DFT results

Within PBEsol, the band of the Si-O stretch of OH bonded to Si (mixed with the motion of the slab's own bonds; one mode per cell) at the reacting site after the step O-HfCl3* + H2Se → O-HfCl2(SeH)* + HCl (earlier: HfCl4 binds at O-H and loses Cl as HCl) on OH-terminated α-cristobalite SiO2(101) with 4.9 single Si-OH groups per nm² (simulation cell of 1.6 nm²) (remark: not checked against measurements; the product may have lower forms; rough, from few k-points) is found to have an infrared intensity (per cell, summed over both in-plane directions) of 170 km/mol. Within rev-vdW-DF2//r2SCAN+rVV10, the reaction SiH2Cl* → SiHCl* + H* (decomposition of an adsorbed fragment; the group's H moves to a surface Ge atom that is three or more bonds from its site, and its Si atom bonds to a surface Ge atom that is two bonds from its site) at the two atoms of one dimer (Ge-SiH2Cl and Ge-Cl) on otherwise clean Ge(001)-2×1 under −1.5% in-plane strain (surface supercell of 2.48 nm²) (remark: r2SCAN+rVV10 missed its lab check on barriers; a higher saddle may lie on the way; a lower path may exist; a state with two lone dangling bonds may have a lower, spin-polarized form; other bonds change too; the reference surface relaxed to a lower form; the surface rearranged as it relaxed) is found to have an activation barrier of 1.64 eV and a reverse barrier of 0.97 eV. Within r2SCAN ΔSCF, a vacancy–Cl defect pair (V(Zn)–Cl(S)) in zinc-blende ZnS (space group F-43m, cubic) (charge -1, atom: Zn with 3 S at 2.30 to 2.32 Å and 1 Cl at 2.44 Å, 2.4 Å from the defect) (remark: such values missed their lab check, which had only other elements) is found to have a core-level Zn 2p binding-energy shift (relative to the perfect crystal) of 0.03 eV, an initial-state part of the Zn 2p shift (relative to the perfect crystal) of -0.11 eV and a final-state (screening) part of the Zn 2p shift (relative to the perfect crystal) of 0.14 eV. Within B3LYP-D4/C-PCM, TS1 (Si(OH)3-OSiH3 + H3PO4, Si–O cleavage, SiO2 cluster model, aq.) (no further explicit waters, etchant at 1 mol/L, associative path; at this point: Si-O forms and H transfer) is found to have a Si-O distance (bond to the leaving group) of 1.765 Å, a magnitude of the imaginary frequency of 254 cm-1, a Si-O distance (forming bond) of 1.861 Å and an angle between the forming bond and the bond to the leaving group of 87 degrees. The reaction O-H* + InMe3 → O-InMe2* + CH4 (first ligand exchange) on chlorinated α-Al2O3(0001), 5.1 Cl (terminal) and 5.1 OH (bridging) per square nanometre (simulation cell of area 1.37 nm²) was studied in r2SCAN+rVV10, where its change in the cell's outward dipole (after the step, with any gaseous product gone, from the surface before the step) equals 0.57 e Å. Within PBEsol ΔSCF on r2SCAN+rVV10 geometries, a C atom (in C2H5Ga; bonded to 2 H, C and Ga) of reacted GaEt3 (split into C2H5Ga (on Pd) and 2 × C2H5 (on Pd)) on bare Pd(111) surface (coverage = 0.95/nm2) (remark: not checked against measurements; other products may be lower) is found to have a core-level C 1s binding-energy shift (relative to C bonded to 2 H, C and Ga in gaseous GaEt3, after adding the adsorbate-free surface's work function) of -0.40 eV. Sr-doped polar orthorhombic Hf0.5Zr0.5O2 (Pca2₁) with Sr on 6.25% of cation sites and charge-compensating vacancies on 3.12% of O sites ((001) film, equibiaxial strain +2%, one SQS realization, cell contents Hf15Zr15Sr2O62) was studied in r2SCAN+rVV10, where its mean Bader charge of Sr equals 1.60 e, its mean Bader charge of Hf equals 2.72 e, its mean Bader charge of Zr equals 2.68 e and its mean Bader charge of O equals -1.36 e. Within ωB97M-V/SMD//B3LYP-D4, the first transition state in the aqueous cleavage of the Al-N bond of Al(OH)2(H2O)-NHAl(OH)2(H2O) (a cluster model of AlN) by two HF (3 further explicit waters, etchant at 1 mol/L, its parts already together, a path on which the metal first binds the new group; at this point: Al-F forms) is found to have a Al-N Wiberg bond order (bond to the leaving group) of 0.46, an intrinsic atomic orbital charge on the central Al of 1.49 e, an intrinsic atomic orbital charge on the leaving N of -1.04 e and a Al-F Wiberg bond order (forming bond) of 0.14.